{"compound": "IrSnTe4", "space_group": "C2/m", "method": "PBEsol", "calculated bandgap [eV]": 0.00}
{"compound": "CuAgCdGeTe4", "space_group": "C2", "method": "AM05", "calculated bandgap [eV]": 0.00}